DFT results

Compound & System & Functional & Remark & E_t − E_v (-1/-2), a-In2O3 [eV] \\
\hline
O_i point defect near the interface of a-HfO2 on a-In2O3 & layer: amorphous HfO2, distance from interface 1: 2.5 Å, bonded atoms: 2 Hf + 1 O (charge +2), 3 Hf (charge -2) & TASK & one site in one model; one charge is only metastable; includes a wider rearrangement of the stack; the defect moves or rebonds away from this site; not converged with the cell's size; its depth differs with its charge; the same calculation in HSE06 missed its lab check & -0.27 \\